First-principles data

r²SCAN+rVV10 gives the reaction MoCl5 → MoCl4* + Cl* at a full inhibitor layer of 1-hexyne (bound by BuCCH → C6H9* + ½ H2; 5.6 per nm²), less one molecule per cell, on clean TiN(100) (A = 1.78 nm² per cell) (remark: not checked against measurements; other bonds change too; the inhibitors move aside, over an unknown barrier) an E(adsorbed products) − E(separated reactants) of -4.20 eV.
rev-vdW-DF2//r²SCAN+rVV10 gives the reaction BH3(g) → BH2* + H* (dissociative adsorption) at neighbouring atoms of two dimers in one row (bare Si and bare Si) on 2×1 reconstruction of the clean Si(001) surface (A = 2.36 nm² per surface cell) (remark: not checked against measurements) an E<sub>ads</sub> before reaction (negative = bound) of -1.95 eV and a reaction energy ΔE, separated reactants → product, at the most favorable site found of -2.27 eV.
GGA-PBEsol gives rutile TiO2 with 1 La for Ti and 1 F for O in 16 formula units (lowest arrangement found, stress-free, space group Cm, the ideal rutile cell's axes a ≤ b) (remark: the same calculation in PBEsol on the r2SCAN+rVV10 structure missed its lab check; the rutile cell is partly reconstructed; the rutile cell can't hold a distortion that may lower it) an a-axis high-frequency permittivity ε<sub>∞</sub> of 6.51, a high-frequency relative permittivity ε<sub>∞</sub> in the b direction of 6.60 and a high-frequency relative permittivity parallel to the c axis of 7.73.
r²SCAN-D4/SMD//B3LYP-D4 gives the aqueous oxidation of the Si-Si bond of Si(SiH3)(PH2)(OH)-SiH3 (a cluster model of silicon with phosphorus) by HO2⁻ (extra explicit H2O: 3, etchant: 1 mol/L, reaction type: multistep oxidation) (remark: this method missed its lab check) an effective activation Gibbs energy at 25 °C (maximum rise above the lowest preceding minimum, reactants included) of 39.4 kJ mol⁻¹ and a log10 of the Eyring rate constant per bond (s⁻¹) at 25 °C and 1 M etchant of 5.9.
LAK on r²SCAN geometries predicts that an O atom (bonded to 2 In and 2 Zn; 3.56 Å from the defect) at interstitial H (charge +1; as a hydroxyl; nearest metals Zn at 2.4 Å, Zn at 2.5 Å, Zn at 2.6 Å, Ga at 2.6 Å and In at 2.6 Å) in amorphous phase of InGaZnO<sub>4</sub> (270 K/ps quench) (remark: such values missed their lab check; a learned potential made the glass) has a ¹⁷O QCC (C_Q) of 1.85 MHz.
scalar-relativistic r²SCAN gives a neutral Ar atom interacting with a neutral Tc atom in vacuum (lowest potential curve found, separated-atom asymptote set to zero) (remark: not checked against measurements; r2SCAN's free Tc atom has a configuration that isn't the lowest in CCSD(T)) a two-body interaction energy at 2.6 Å separation of 0.303 eV, a two-body interaction energy at 2.8 Å separation of 0.149 eV and a two-body interaction energy at 3 Å separation of 0.070 eV.
LAK on r²SCAN geometries predicts that an O atom (bonded to 1 Ga and 2 Zn; 3.41 Å from the defect) at an O vacancy holding one H (charge -1; as H on metal; the missing O was bonded to 2 In and 2 Zn; nearest metals Zn at 1.6 Å, In at 1.9 Å, Zn at 2.3 Å, In at 2.8 Å and Zn at 3.5 Å) in amorphous In-Ga-Zn-O (In:Ga:Zn = 1:1:2) (remark: such values missed their lab check; a learned potential made the glass; metals trap two of the electrons, and in HSE06 such forms are almost never as stable as charge +1; the sign means little, as η is near 1) has a ¹⁷O QCC (C_Q) of -3.97 MHz.
B2GP-PLYP-D3(BJ)//ωB97X-D3(BJ) predicts that the gas-phase dipolar dissociation e⁻ + W(NH<sub>3</sub>) → NH<sub>3</sub>⁺ + W⁻ + e⁻ (remark: not checked against measurements) has a minimum energy thermochemically required for the reaction at 0 K of 10.24 eV.